First-principles data

* hydroxylated wurtzite ZnO(0001) with 5.6 bridging OH/nm², reaction O-InCl2* + H2O → O-InCl(OH)* + HCl (co-reactant's ligand exchange; following O-H* + InCl3 → O-InCl2* + HCl; the grafted In is bonded to one O and one OH of the surface), surface cell area 1.08 nm²: r²SCAN+rVV10 (remark: the polar slab has an unscreened field) r(In-O), bond formed, in the product geometry 2.10 Å
* a-SiO$_{2}$ at a surface coverage of 4.1 OH/nm², reaction O-H* + O-InCl2* → (O)2InCl* + HCl (later ligand exchange; following O-H* + InCl3 → O-InCl2* + HCl; the grafted In is bonded to one O and one OH of the surface), 1.45 nm² surface cell: r²SCAN+rVV10 (remark: may be largely strain; one patch of a glass that a learned potential made) length of the new indium–oxygen bond in the reaction product 2.07 Å